Computed values

Crystal; Space group; System; Method; Remark; Result; lab value
Cd7ZnSe8; P3m1; Ag substituting for Cd (site 5 of 7), 1 in 21; GGA-PBEsol; -; "unit-cell parameter a 4.251 Å; lattice constant c 27.98 Å; average distance from the dopant site to its 4 nearest neighbors 2.572 Å; change in average atomic volume -0.496 %"; -
TeSeO6; C2, monoclinic; -; DFT-LDA; doubtful: it includes the strain energy of another functional's geometry; excess enthalpy over a mechanical mixture of C2/m TeO3 and C2/m SeO3 13.71 meV per atom; -
Pb2SSe; R-3m; neutral Pb vacancy, 28-atom cell, from the pure elements; PET-OMat-S (machine-learned potential); -; defect formation energy 1.86 eV; -
Fe4Co6Mn5Ni; Fmmm, orthorhombic; -; MEAM (force field); -; volume 11.5 Å³/atom; -
alpha-CdSO4; Pmn21; neutral Cd vacancy, 24-atom cell; DFT-LDA; -; "total spin moment m_s of the cell 2 μB; maximum atom-resolved spin moment 0.328 μB"; -
Sn2S3Se; Pm, monoclinic; 2D sheet, 3 layers; DFT-LDA; doubtful; EA 5.65 eV; -
β-Bi2Pd; -; 2D sheet, 2 layers; DFT-LDA; -; electronic DOS in a window of about ±0.2 eV centered on the Fermi energy 0.477 states/eV per atom; -
Lu2AlGaB8(0 1 0) surface; Amm2, orthorhombic; 13.8 Å film; r²SCAN; -; work function φ 4.24 eV; -
alpha-SnO; -; 2D sheet, 1 layer; DFT-LDA; -; calculated direct gap E_g,dir 3.266 eV; bulk SnO (P4/nmm): smallest direct gap 2.27 eV
PtNiAl2(1 0 0) surface; P2_1, monoclinic; 9.5 Å film; GGA-PBEsol; -; work function φ 4.59 eV; -
cuprite Cu2O; -; -; DFT-LDA; doubtful: it includes the strain energy of another functional's geometry; formation energy from the elements -0.46 eV atom⁻¹; formation enthalpy -173.1 kJ/mol (298.15 K)
HfSnSe4; -; 2D sheet; GGA-PBEsol; -; work function φ 5.78 eV; -
KF; -; (001)-oriented film, about 14 Å thick; GGA-PBE; -; "unit-cell parameter a 3.828 Å; average nearest-neighbour interatomic distance 2.688 Å; vertical distance between the top and bottom atoms 10.83 Å"; -
CdZn4Se5; I-4m2; (100) surface, 6.1 Å film; PET-OMat-S+D3(BJ) (machine-learned potential); -; surface energy 0.55 J/m2; -
CsAlBr4(0 0 1) surface; Pnma, orthorhombic; 5.1 Å film; PET-OMAD-S (machine-learned potential); -; surface energy 0.04 J/m2; -
Ge3C; R3m, rhombohedral; -; DFT-LDA; -; electronic DOS in a window of about ±0.4 eV centered on the Fermi energy 0.156 states/eV per atom; -